Simulation summary

We ran harmonic transition-state theory on optB88-vdW//rev-vdW-DF2 on the reaction Ru(PhEt)(chd)* → Ru(PhEt)* + chd* on Ru(0001) precovered with 7.5 NH per nm² (1.59 nm² cell, PhEt: ethylbenzene, chd: 1,3-cyclohexadiene) (remark: the same calculation in rev-vdW-DF2 missed its lab check on clean surfaces' barriers; DFT didn't follow the whole path; may be too fast, as any rise to the separated fragments isn't counted) and found that its log10 of the forward rate constant in s⁻¹ (200 °C) is -8.5, its log10 of the forward rate constant in s⁻¹ (300 °C) is -4.8, its log10 of the forward rate constant in s⁻¹ (400 °C) is -2.2 and its log10 of the reaction probability per collision from the gas (300 °C, if the layer doesn't block it) is -12.8.
We ran harmonic transition-state theory on optB88-vdW//rev-vdW-DF2 on splitting of CHNH* into co-products CH* and NH* on the (111) face of iridium (remark: the same calculation in rev-vdW-DF2 missed its lab check on barriers) and found that its log10 of the forward rate constant in s⁻¹ (200 °C) is -2.0, its log10 of the forward rate constant in s⁻¹ (300 °C) is 0.6, its log10 of the forward rate constant in s⁻¹ (400 °C) is 2.4 and its log10 of the backward rate constant in s⁻¹ (300 °C, per site at unit coverages) is -4.1.
We ran harmonic transition-state theory on RPBE//rev-vdW-DF2 on the dissociation of adsorbed HCO into adsorbed CH and O on Mo(321) and found that its log10 of the forward rate constant in s⁻¹ (200 °C) is 10.8, its log10 of the forward rate constant in s⁻¹ (300 °C) is 11.2, its log10 of the forward rate constant in s⁻¹ (400 °C) is 11.5 and its log10 of the backward rate constant in s⁻¹ (300 °C, per site at unit coverages) is -2.1.
We ran harmonic transition-state theory on r2SCAN+rVV10//rev-vdW-DF2 on BN* dissociation to B* and N* on the Al-terminated Al$_{3}$Ti(110) surface (remark: the same calculation in rev-vdW-DF2 missed its lab check on barriers) and found that its log10 of the forward rate constant in s⁻¹ (200 °C) is 0.0, its log10 of the forward rate constant in s⁻¹ (300 °C) is 2.2 and its log10 of the forward rate constant in s⁻¹ (400 °C) is 3.7.
We ran harmonic transition-state theory on RPBE//rev-vdW-DF2 on splitting of CCHCHCHCO* into co-products CHCHCHC* and CO* on the (111) face of nickel and found that its log10 of the forward rate constant in s⁻¹ (200 °C) is 9.2, its log10 of the forward rate constant in s⁻¹ (300 °C) is 10.0, its log10 of the forward rate constant in s⁻¹ (400 °C) is 10.5 and its log10 of the backward rate constant in s⁻¹ (300 °C, per site at unit coverages) is 2.2.
When the reaction Pt(MeCp)(CH3)* → Pt(CH3)* + (MeCp)* on Si-terminated PtSi(011) (axes b < a < c) is calculated with harmonic transition-state theory on r2SCAN+rVV10//rev-vdW-DF2 (remark: the same calculation in rev-vdW-DF2 missed its lab check on barriers; the saddle has no imaginary mode on a rigid slab), the log10 of the forward rate constant in s⁻¹ (200 °C) is 11.5, the log10 of the forward rate constant in s⁻¹ (300 °C) is 11.8, the log10 of the forward rate constant in s⁻¹ (400 °C) is 12.0 and the log10 of the backward rate constant in s⁻¹ (300 °C, per site at unit coverages) is 7.0.
We ran harmonic transition-state theory on RPBE//rev-vdW-DF2 on the elementary step CH$_{3}$F* → CH$_{3}$* + F* at the Ni/Si-terminated (111) surface of NiSi (remark: a structure isn't fully relaxed) and found that its log10 of the forward rate constant in s⁻¹ (200 °C) is 6.9, its log10 of the forward rate constant in s⁻¹ (300 °C) is 7.8, its log10 of the forward rate constant in s⁻¹ (400 °C) is 8.4, its log10 of the backward rate constant in s⁻¹ (300 °C, per site at unit coverages) is -16.9 and its log10 of the reaction probability per collision from the gas (300 °C) is -7.3.
We ran harmonic transition-state theory on rev-vdW-DF2 on the dissociation of adsorbed PFO into adsorbed PO and F on Rh(211) (remark: this method missed its lab check on barriers) and found that its log10 of the forward rate constant in s⁻¹ (200 °C) is 5.7, its log10 of the forward rate constant in s⁻¹ (300 °C) is 7.0, its log10 of the forward rate constant in s⁻¹ (400 °C) is 7.9 and its log10 of the backward rate constant in s⁻¹ (300 °C, per site at unit coverages) is 3.7.
When the reaction Ta(CH3O)3N* + H* → Ta(CH3O)2N* + CH3OH* on N-terminated ε-TaN(10-11) is calculated with harmonic transition-state theory on RPBE//rev-vdW-DF2 (remark: the saddle is only one stage's, and another may be higher; DFT didn't follow the whole path), the log10 of the forward rate constant in s⁻¹ (200 °C, per site at unit coverages) is -9.4, the log10 of the forward rate constant in s⁻¹ (300 °C, per site at unit coverages) is -5.5, the log10 of the forward rate constant in s⁻¹ (400 °C, per site at unit coverages) is -2.7 and the log10 of the backward rate constant in s⁻¹ (300 °C, per site at unit coverages) is 2.8.
We ran harmonic transition-state theory on r2SCAN+rVV10//rev-vdW-DF2 on splitting of SiCl(CH$_{3}$)$_{3}$* into co-products SiCl(CH$_{3}$)$_{2}$* and CH$_{3}$* on the (0001) face of cobalt (remark: the same calculation in rev-vdW-DF2 missed its lab check on barriers; the path may rise further; only an estimate, as no saddle converged; further bonds break past the saddle) and found that its log10 of the forward rate constant in s⁻¹ (200 °C) is 1.9, its log10 of the forward rate constant in s⁻¹ (300 °C) is 3.6, its log10 of the forward rate constant in s⁻¹ (400 °C) is 4.8, its log10 of the backward rate constant in s⁻¹ (300 °C, per site at unit coverages) is -1.2 and its log10 of the reaction probability per collision from the gas (300 °C) is -6.9.
We ran harmonic transition-state theory on optB88-vdW//rev-vdW-DF2 on the conversion of adsorbed Ti(NH$_{2}$)I$_{3}$ to adsorbed Ti(HI)(NH)I$_{2}$ on the N/Ti-terminated TiN(100) surface (remark: the same calculation in rev-vdW-DF2 missed its lab check on barriers) and found that its log10 of the forward rate constant in s⁻¹ (200 °C) is -10.4, its log10 of the forward rate constant in s⁻¹ (300 °C) is -6.1, its log10 of the forward rate constant in s⁻¹ (400 °C) is -3.1 and its log10 of the backward rate constant in s⁻¹ (300 °C) is 11.0.
We ran harmonic transition-state theory on rev-vdW-DF2 on the reaction Mo((CH3)3CN)2(N(CH3)2)2* → Mo((CH3)3CN)2(N(CH3)2)* + N(CH3)2* on Si-terminated tetragonal MoSi2(112) (remark: this method missed its lab check on barriers; the saddle has no imaginary mode on a rigid slab; the barrier may be too low, as DFT didn't follow the whole path) and found that its log10 of the forward rate constant in s⁻¹ (200 °C) is 9.8, its log10 of the forward rate constant in s⁻¹ (300 °C) is 10.4, its log10 of the forward rate constant in s⁻¹ (400 °C) is 10.8, its log10 of the backward rate constant in s⁻¹ (300 °C, per site at unit coverages) is -3.9 and its log10 of the reaction probability per collision from the gas (300 °C) is 0.0.